{"formula": "Li and Ta co-doped wurtzite GaN (4.17% and 4.17% of cation sites, respectively)", "case": "fully relaxed, single Ga44Li2Ta2N48 SQS", "xc": "r2SCAN+rVV10", "mean Bader charge of Ga [e]": 1.66, "mean Bader charge of Li [e]": 0.87, "mean Bader charge of Ta [e]": 2.52, "mean Bader charge of N [e]": -1.67}